{"formula": "orthorhombic Cs2S3", "sg": "Cmc21, orthorhombic", "xc": "r²SCAN+rVV10", "formation energy per atom [eV per atom]": -1.02}
{"formula": "TaCuSi", "sg": "Imma", "xc": "DFT (r2SCAN)", "formation energy per atom [eV per atom]": -0.40}
{"formula": "cubic IP7Sr2", "sg": "P213, cubic", "xc": "r²SCAN+rVV10", "formation energy per atom [eV per atom]": -0.81}
{"formula": "monoclinic Ag2Ga5Zn5", "sg": "C2/m, monoclinic", "xc": "DFT (r2SCAN)", "formation energy per atom [eV per atom]": 0.08}
{"formula": "monoclinic Al2Au5", "sg": "C2/c, monoclinic", "xc": "DFT (r2SCAN)", "formation energy per atom [eV per atom]": -0.27}
{"formula": "TlCuTcF6", "sg": "P312", "xc": "DFT (r2SCAN)", "formation energy per atom [eV per atom]": -2.06}
{"formula": "trigonal Al2La2NiPd3", "sg": "P3m1, trigonal", "xc": "DFT (r2SCAN)", "formation energy per atom [eV per atom]": -0.79}
{"formula": "rhombohedral Cr3Na4Se8U", "sg": "R-3m, rhombohedral", "xc": "DFT (r2SCAN)", "formation energy per atom [eV per atom]": -1.20}
{"formula": "tetragonal GeLaPdSi2", "sg": "I4mm, tetragonal", "xc": "DFT (r2SCAN)", "formation energy per atom [eV per atom]": -0.70}
{"formula": "C12H8Br2O4S2", "sg": "C2/c", "xc": "r²SCAN+rVV10", "formation energy per atom [eV per atom]": -0.14}
{"formula": "Ca3Pt3Cu", "sg": "Cmcm", "xc": "DFT (r2SCAN)", "formation energy per atom [eV per atom]": -0.85}
{"formula": "Ca8ZnGa2", "sg": "C2/m", "xc": "DFT (r2SCAN)", "formation energy per atom [eV per atom]": -0.27}